Crystal; Space group; System; Functional; Remark; Bulk modulus [GPa]; observed
Li₄IrO₄; I4/m, No. 87; -; HISS; not the ground state; 73; -
NbSe; P6₃/mmc, No. 194; keeping the NbS lattice; r2SCAN meta-GGA; -; 276; -
Zr₄CoNiGe₂Si₂; Cm, No. 8; -; PET-OMat-S (machine-learned potential); -; 144; -
CO2; P42/mnm; -; PET-MAD-S 1.6+D3(BJ) (machine-learned potential); -; 10; CO2 (Pa-3): bulk modulus 6.35 GPa (150 K, adiabatic)
HfB₁₂; Fm-3m, No. 225; -; PET-OMat-S (machine-learned potential); -; 241; -
BaMgInGa₂; F222, No. 22; -; PET-OMat-S (machine-learned potential); -; 39; -
BaSn3S4; Cmmm; -; AM05; -; 54; -
Mg₃NiO₄; Cmmm, No. 65; -; PET-OMat-S (machine-learned potential); -; 162; -